Calculated properties

Cs2Rb4OTe2 [C2/m]; AK13; average electron effective mass: 0.90 m_0
KAlSe2 [#122]; LAK; average electron effective mass: 0.28 m_0
ordered SiSbTe1.5Se1.5 [#1]; r²SCAN; average electron effective mass: 0.17 m_0
Ca3Zn5O8 [#156]; GGA-PBEsol; average electron effective mass: 0.26 m_0
Ag2MgHgF6 [R-3]; HSE06; average electron effective mass: 0.49 m_0
Ac4N2SeO2 [C2/m]; HSE06; average electron effective mass: 0.47 m_0
ZnTiO3 [#36]; r²SCAN+D3(BJ) (remark: doubtful); average electron effective mass: 2.23 m_0
ordered Mg0.2Cd0.2Zn0.6S0.2Se0.8 [#8]; LDA; average electron effective mass: 0.11 m_0
CsScC2S6 [#148]; mBJ (remark: doubtful); average electron effective mass: 1.01 m_0
ScWN3 [#26]; rev-vdW-DF2; average electron effective mass: 0.58 m_0
NaCP [#9]; LDA; average electron effective mass: 0.46 m_0
Sn3Mg3Se5Te [#156]; r²SCAN; average electron effective mass: 0.66 m_0